Simulation summary

r2SCAN gives the (110) MgMnO₄ surface (P-1) a work function Φ of 6.47 eV.

r2SCAN+rVV10 predicts that the (01-11) Li₂Rh₃Sn surface (P-3m1) has a work function Φ of 3.97 eV.

HSEsol predicts that (NH₄)₃RbSn₄Cl₈F₄ (P1) has a magnetic moment of 0.00 μB per atom.

r2SCAN predicts that SnAs₂ (Pnnm) has a ρ of 5.94 g/cm3, a formation energy with respect to competing phases of 61 meV atom⁻¹, an energy of cohesion of 2.99 eV atom⁻¹ and a DOS(E_F) of 0.31 per eV per atom.